{"formula": "hafnium oxide", "sg": "Pca21, orthorhombic", "case": "nearest-neighbor C_O–v_O pair, charge -1, spin 1/2, on the O site with 3 Hf at a mean 2.10 Å and the O site with 4 Hf at a mean 2.18 Å, about C1 symmetry, nucleus: Hf with 6 O at 2.09 to 2.21 Å, with the most spin", "xc": "HSE06", "remark": "hardly checked against measurements for such a metal; this charge is never the stable one; the electron may be partly the host's own; the orbital term is left out, and may be large; the isotropic part lacks core polarization", "isotropic component of the ¹⁷⁷Hf hyperfine tensor [MHz]": 299, "axial hyperfine constant b of hafnium-177 with A∥ = a + 2b [MHz]": 16.3}